Compound; Symmetry; Case; Functional; Result
Zr-Zn-Ag compound ZrZnAg; I4mm; -; r²SCAN; "product of resistivity and electron mean free path in the ab plane 7.659 10⁻¹⁶ Ω m²; out-of-plane (c-axis) ρλ product 12.47 10⁻¹⁶ Ω m²"
Hf-Rh-Zn compound Hf₄RhZn; P4/mmm; -; PBEsol; "product of resistivity and electron mean free path in the ab plane 11.56 10⁻¹⁶ Ω m²; out-of-plane (c-axis) ρλ product 23.08 10⁻¹⁶ Ω m²; Poisson's ratio (Hill) 0.306; polycrystalline longitudinal sound velocity 4.064 km s⁻¹; aggregate shear-wave velocity V_S 2.149 km s⁻¹; θ_D from elastic constants 269.9 K"
niobium trialuminide; P4/mmm; -; r²SCAN; "product of resistivity and electron mean free path in the ab plane 8.949 10⁻¹⁶ Ω m²; out-of-plane (c-axis) ρλ product 15.02 10⁻¹⁶ Ω m²"
La-Ti-Pd compound LaTiPd₂; P4/mmm; -; r²SCAN; "product of resistivity and electron mean free path in the ab plane 9.129 10⁻¹⁶ Ω m²; out-of-plane (c-axis) ρλ product 23.16 10⁻¹⁶ Ω m²"
VMoAs₂ (vanadium molybdenum arsenide); P-3m1; -; r²SCAN; "product of resistivity and electron mean free path in the ab plane 16.40 10⁻¹⁶ Ω m²; out-of-plane (c-axis) ρλ product 11.22 10⁻¹⁶ Ω m²"
MgHfCu2; P4/mmm; -; r²SCAN; "product of resistivity and electron mean free path in the ab plane 9.490 10⁻¹⁶ Ω m²; out-of-plane (c-axis) ρλ product 10.51 10⁻¹⁶ Ω m²"
Zr-Ni-Ga compound Zr₄NiGa; I422; -; PBEsol; "product of resistivity and electron mean free path in the ab plane 20.10 10⁻¹⁶ Ω m²; out-of-plane (c-axis) ρλ product 12.39 10⁻¹⁶ Ω m²; Poisson's ratio (Hill) 0.407; polycrystalline longitudinal sound velocity 4.585 km s⁻¹; aggregate shear-wave velocity V_S 1.817 km s⁻¹; θ_D from elastic constants 231.1 K"
RuB; P-6m2; -; r²SCAN; "product of resistivity and electron mean free path in the ab plane 7.965 10⁻¹⁶ Ω m²; out-of-plane (c-axis) ρλ product 24.95 10⁻¹⁶ Ω m²"
BaZnNiGa; R3m; -; r2SCAN+rVV10; "product of resistivity and electron mean free path in the ab plane 12.38 10⁻¹⁶ Ω m²; out-of-plane (c-axis) ρλ product 43.59 10⁻¹⁶ Ω m²"
Ti₂InS (titanium indium sulfide); R3m; -; r²SCAN; "product of resistivity and electron mean free path in the ab plane 12.15 10⁻¹⁶ Ω m²; out-of-plane (c-axis) ρλ product 33.16 10⁻¹⁶ Ω m²"
TiNbC₂ (titanium niobium carbide); P-6m2; -; r²SCAN; "product of resistivity and electron mean free path in the ab plane 22.97 10⁻¹⁶ Ω m²; out-of-plane (c-axis) ρλ product 7.680 10⁻¹⁶ Ω m²"
platinum; R-3m; -; PBEsol; "product of resistivity and electron mean free path in the ab plane 3.760 10⁻¹⁶ Ω m²; out-of-plane (c-axis) ρλ product 5.869 10⁻¹⁶ Ω m²; energy relative to fcc 41.61 meV per atom"
gold; R-3m; -; PBEsol; "product of resistivity and electron mean free path in the ab plane 8.311 10⁻¹⁶ Ω m²; out-of-plane (c-axis) ρλ product 8.935 10⁻¹⁶ Ω m²"
Cd-Hf-Zn compound CdHfZn; I4mm; -; r²SCAN; "product of resistivity and electron mean free path in the ab plane 9.547 10⁻¹⁶ Ω m²; out-of-plane (c-axis) ρλ product 24.95 10⁻¹⁶ Ω m²"
Zr₂PdGe (zirconium palladium germanide); P4/mmm; -; PBEsol; "product of resistivity and electron mean free path in the ab plane 8.108 10⁻¹⁶ Ω m²; out-of-plane (c-axis) ρλ product 15.92 10⁻¹⁶ Ω m²"
PdPtNi₂Ge₂ (palladium platinum nickel germanide); P4mm; -; PBEsol; "product of resistivity and electron mean free path in the ab plane 24.12 10⁻¹⁶ Ω m²; out-of-plane (c-axis) ρλ product 35.65 10⁻¹⁶ Ω m²; Poisson's ratio (Hill) 0.381; polycrystalline longitudinal sound velocity 4.775 km s⁻¹; aggregate shear-wave velocity V_S 2.091 km s⁻¹; θ_D from elastic constants 296.4 K"
Sc-Cu compound ScCu₂; P6/mmm; -; r²SCAN; "product of resistivity and electron mean free path in the ab plane 7.519 10⁻¹⁶ Ω m²; out-of-plane (c-axis) ρλ product 15.05 10⁻¹⁶ Ω m²"
Ni-Zn compound NiZn₃; I4/mmm; -; r²SCAN; "product of resistivity and electron mean free path in the ab plane 9.139 10⁻¹⁶ Ω m²; out-of-plane (c-axis) ρλ product 15.91 10⁻¹⁶ Ω m²"
V-Ir-Mg compound V₂Ir₃Mg; P4/mmm; -; PBEsol; "product of resistivity and electron mean free path in the ab plane 6.375 10⁻¹⁶ Ω m²; out-of-plane (c-axis) ρλ product 11.59 10⁻¹⁶ Ω m²; Poisson's ratio (Hill) 0.285; polycrystalline longitudinal sound velocity 5.101 km s⁻¹; aggregate shear-wave velocity V_S 2.796 km s⁻¹; θ_D from elastic constants 385.1 K"
Zr-Ir-Pd compound ZrIr₂Pd; P4/mmm; -; BEEF-vdW; "product of resistivity and electron mean free path in the ab plane 8.346 10⁻¹⁶ Ω m²; out-of-plane (c-axis) ρλ product 10.87 10⁻¹⁶ Ω m²"
Ti-Zr-Ni compound Ti₂ZrNi; P4/mmm; cell parameters taken from Ti₂NbNi; PBEsol; "product of resistivity and electron mean free path in the ab plane 8.161 10⁻¹⁶ Ω m²; out-of-plane (c-axis) ρλ product 18.85 10⁻¹⁶ Ω m²"
Mo-Pt-Ni compound MoPtNi₂; I-4m2; -; r²SCAN; "product of resistivity and electron mean free path in the ab plane 7.824 10⁻¹⁶ Ω m²; out-of-plane (c-axis) ρλ product 22.57 10⁻¹⁶ Ω m²"
IrB₃ (iridium boride); P-6m2; -; PBEsol; "product of resistivity and electron mean free path in the ab plane 11.13 10⁻¹⁶ Ω m²; out-of-plane (c-axis) ρλ product 3.783 10⁻¹⁶ Ω m²"
δ-titanium nitride; -; under biaxial strain of +1.5% in the (001) plane; LDA; "product of resistivity and electron mean free path in the ab plane 6.058 10⁻¹⁶ Ω m²; out-of-plane (c-axis) ρλ product 5.855 10⁻¹⁶ Ω m²; ΔE vs. the undeformed cell 9.207 meV per atom; mean in-plane normal stress in the tension-positive convention 10.67 GPa"
Ru-Cu compound Ru₂Cu; I4/mmm; -; r2SCAN+rVV10; "product of resistivity and electron mean free path in the ab plane 5.625 10⁻¹⁶ Ω m²; out-of-plane (c-axis) ρλ product 12.23 10⁻¹⁶ Ω m²"
Mg2ScCu; P4mm; -; PBEsol; "product of resistivity and electron mean free path in the ab plane 11.35 10⁻¹⁶ Ω m²; out-of-plane (c-axis) ρλ product 11.47 10⁻¹⁶ Ω m²; Poisson's ratio (Hill) 0.247; polycrystalline longitudinal sound velocity 5.364 km s⁻¹; aggregate shear-wave velocity V_S 3.107 km s⁻¹; θ_D from elastic constants 382.8 K"
W-Ru-Ni compound WRuNi₂; I-4m2; -; r2SCAN+rVV10; "product of resistivity and electron mean free path in the ab plane 11.86 10⁻¹⁶ Ω m²; out-of-plane (c-axis) ρλ product 7.689 10⁻¹⁶ Ω m²"
K; Im-3m; +2% biaxial strain in the (001) plane; PBEsol; "product of resistivity and electron mean free path in the ab plane 21.89 10⁻¹⁶ Ω m²; out-of-plane (c-axis) ρλ product 21.93 10⁻¹⁶ Ω m²; ΔE vs. the undeformed cell 0.639 meV per atom; mean in-plane normal stress in the tension-positive convention 0.065 GPa"
NiCu2Zn; P4/mmm; -; PBEsol; "product of resistivity and electron mean free path in the ab plane 9.445 10⁻¹⁶ Ω m²; out-of-plane (c-axis) ρλ product 18.76 10⁻¹⁶ Ω m²"
Ir-Rh-Zn compound IrRh₂Zn; I4/mmm; -; r²SCAN; "product of resistivity and electron mean free path in the ab plane 9.895 10⁻¹⁶ Ω m²; out-of-plane (c-axis) ρλ product 11.56 10⁻¹⁶ Ω m²"
Ca-Zn-In compound CaZn₂In; P4/mmm; cell parameters taken from CaAu₂In; r²SCAN; "product of resistivity and electron mean free path in the ab plane 9.006 10⁻¹⁶ Ω m²; out-of-plane (c-axis) ρλ product 7.970 10⁻¹⁶ Ω m²"
Mo-Ag-Pt compound MoAgPt; I4mm; -; PBEsol; "product of resistivity and electron mean free path in the ab plane 8.550 10⁻¹⁶ Ω m²; out-of-plane (c-axis) ρλ product 14.09 10⁻¹⁶ Ω m²; Poisson's ratio (Hill) 0.304; polycrystalline longitudinal sound velocity 4.854 km s⁻¹; aggregate shear-wave velocity V_S 2.574 km s⁻¹; θ_D from elastic constants 343.6 K"